Calculated properties

LAK on r²SCAN geometries predicts that an O atom (bonded to 1 In and 2 Ga; 3.15 Å from the defect) at an O vacancy holding one H (charge +1; as H on metal; the missing O was bonded to 2 Ga and 1 Zn; nearest metals Ga at 1.8 Å, Zn at 1.8 Å, Ga at 2.9 Å, Zn at 3.8 Å and Ga at 3.9 Å) in amorphous InGaZnO4 (a-InGaZnO4) (remark: such values missed their lab check; a learned potential made the glass) has a ¹⁷O QCC (C_Q) of 5.46 MHz.
r2SCAN meta-GGA gives an O atom (bonded to 3 In and 1 Zn at 2.08 to 2.21 Å) in amorphous In-Ga-Zn-O (In:Ga:Zn = 4:1:1) (sample 3, generated by quenching, no defect introduced) (remark: such values missed their lab check; a learned potential made the glass) a ¹⁷O QCC (C_Q) of 2.41 MHz and an electric field gradient asymmetry parameter of 0.68.
HSE06 on r²SCAN geometries predicts that an O atom (bonded to 2 In, 1 Ga and 1 Zn; 3.24 Å from the defect) at an O vacancy holding one H (charge +1; as H on metal; the missing O was bonded to 2 In, 1 Ga and 1 Zn; nearest metals Ga at 1.7 Å, In at 2.1 Å, In at 2.6 Å, Zn at 2.6 Å and Ga at 3.7 Å) in amorphous In-Ga-Zn-O (In:Ga:Zn = 1:3:2) (remark: such values missed their lab check; a learned potential made the glass) has a ¹⁷O QCC (C_Q) of -3.02 MHz.
LAK on r²SCAN geometries predicts that an O atom (bonded to 1 In and 2 Zn; to 2 In and 2 Zn without the defect; 3.92 Å from the defect) at interstitial H (charge -1; as a hydroxyl; nearest metals Zn at 2.4 Å, Zn at 2.7 Å, In at 2.7 Å, In at 2.7 Å and In at 2.8 Å) in amorphous In-Ga-Zn-O (In:Ga:Zn = 1:3:6) (remark: such values missed their lab check; a learned potential made the glass; metals trap two of the electrons, and in HSE06 such forms are almost never as stable as charge +1; includes a lasting rearrangement of the glass) has a ¹⁷O QCC (C_Q) of 3.91 MHz.
HSE06 on r²SCAN geometries gives an O atom (bonded to 1 In and 3 Zn; 2.99 Å from the defect) at an O vacancy holding one H (charge -1; as H on metal; the missing O was bonded to 1 In, 1 Ga and 2 Zn; nearest metals Zn at 2.0 Å, In at 2.1 Å, Zn at 2.3 Å, Ga at 2.4 Å and Zn at 2.9 Å) in amorphous In-Ga-Zn-O (In:Ga:Zn = 5:1:6) (remark: such values missed their lab check; a learned potential made the glass; it may ionize in a larger cell; metals trap two of the electrons, and in HSE06 such forms are almost never as stable as charge +1) a ¹⁷O QCC (C_Q) of 4.09 MHz.
LAK on r²SCAN geometries gives an O atom (bonded to 3 Ga at 1.84 to 2.15 Å) in amorphous Ga2O3 (defect-free, quenched sample 4) (remark: such values missed their lab check; a learned potential made the glass) a ¹⁷O QCC (C_Q) of 3.96 MHz.
HSE06 on r²SCAN geometries predicts that an O atom (bonded to 3 In and 1 Zn; 3.10 Å from the defect) at an O vacancy (charge +2; the missing O was bonded to 2 Ga and 1 Zn; nearest metals Zn at 2.1 Å, Ga at 2.3 Å, Ga at 2.8 Å, Zn at 3.1 Å and In at 3.1 Å) in amorphous In-Ga-Zn oxide (In:Ga:Zn = 2:1:2) (remark: such values missed their lab check; a learned potential made the glass) has a ¹⁷O QCC (C_Q) of 3.24 MHz.
r2SCAN meta-GGA predicts that an O atom (bonded to 3 In and 1 Zn; to 3 In without the defect; 2.83 Å from the defect) at interstitial H (charge -1; as H on metal; nearest metals Zn at 1.8 Å, In at 1.8 Å, Ga at 2.3 Å, Zn at 2.6 Å and In at 3.5 Å) in amorphous In-Ga-Zn-O (In:Ga:Zn = 3:1:2) (remark: such values missed their lab check; a learned potential made the glass; usually not the lowest form at this charge; the sign means little, as η is near 1) has a ¹⁷O QCC (C_Q) of -3.52 MHz and an electric field gradient asymmetry parameter of 0.97.
LAK on r²SCAN geometries predicts that an O atom (bonded to 1 In, 1 Ga and 1 Zn; 3.46 Å from the defect) at interstitial H (charge -1; as H on metal; nearest metals In at 2.0 Å, In at 2.0 Å, In at 2.5 Å, In at 3.0 Å and Zn at 3.1 Å) in amorphous In-Ga-Zn-O (In:Ga:Zn = 10:1:1) (remark: such values missed their lab check; a learned potential made the glass; usually not the lowest form at this charge) has a ¹⁷O QCC (C_Q) of 5.29 MHz.